Calculated properties

Calculations on an As_Sn center (site 1 of 2) in tetragonal La12InSn3 (space group P4/mmm) (site fraction 1/6) with r2SCAN+rVV10 yield a DOS within ~0.4 eV of EF of 1.126 states/eV per atom. Calculations on hexagonal CaYPd4Al2 (11-20) (space group P-6m2) (10.8 Å thick film) with DFT-r2SCAN yield a DOS within ~0.2 eV of EF of 0.511 states/eV per atom. Calculations on the (11-20) surface of La2Zr3Zn2 (space group R3m) (12.7 Å film) with DFT-PBEsol yield a surface energy σ of 1.3 J/m². With DFT-HSE06, we obtain for RuTlF6 (space group R-3m) a theoretical electronic band gap of 2.4 eV. With DFT-r2SCAN, we obtain for rhombohedral Zr2Se3 (space group R-3) a DOS within ~0.4 eV of EF of 0.449 states/eV per atom. With DFT-HSE06, we obtain for orthorhombic BaAu2GeTe4 (010) (space group I222) (4.0 Å thick film) a conduction band minimum below the vacuum level of 3.6 eV. Calculations on tetragonal SrCaGe (100) (space group P4/nmm) (7.3 Å thick film) with LAK (remark: doubtful: it includes the strain energy of another functional's geometry) yield a surface energy σ of 0.7 J/m². With DFT-r2SCAN, we obtain for a (001) film of Sr3AgIn (about 11 Å thick ({110} on the underlying tetragonal axes), with Sn for the outermost In) a work function φ of 3.0 eV. With PET-OMAD-S (machine-learned potential), we obtain for a Sc_Ti center in monoclinic ZrTiTe4 (space group P2/m) (site fraction 1/4) (remark: doubtful: it includes the strain energy of another functional's geometry) a ΔE_sub of -0.9 eV. Calculations on tetragonal Fe3Pt2Ni (110) (space group P4/mmm) (11.2 Å thick film) with DFT-r2SCAN yield a DOS within ~0.2 eV of EF of 0.685 states/eV per atom, a spin polarization near EF of -52.69 % and a largest atomic spin magnetic moment of 3.399 μB. Calculations on an Al_Ni center in tetragonal NiMn2Te4 (space group I41/amd) (site fraction 1/4) with DFT-r2SCAN (remark: doubtful) yield a DOS within ~0.4 eV of EF of 0.427 states/eV per atom, a spin polarization near EF of 74.18 %, a total spin magnetic moment of the cell of 27.35 μB and a largest atomic spin magnetic moment of 4.146 μB. With r2SCAN+rVV10, we obtain for orthorhombic CuAsSe2 (space group Pnma) a cell volume per atom of 22 Å^3/atom.